formula; symmetry; system; method; remark; κ_L at 200 K [W/(m·K)]; κ_L at 400 K [W/(m·K)]; κ_L at 600 K [W/(m·K)]
4H-carborundum; P63mc, hexagonal; vanadium-for-C substitution, 4H phase, k site of the C sublattice, charge state 0, spin moment 3 μ_B per defect, V relaxed off-center as in a vacancy–interstitial complex, defect density 1e20 cm⁻³, averaged over crystal directions; PBEsol (partly with r2SCAN force constants) + T-matrix and Boltzmann transport; "the same calculation in r2SCAN missed its lab check; leaves out scattering by the defect's spin or reorientation; from a small supercell, whose images affect the defect strongly"; 262; 114; 78.6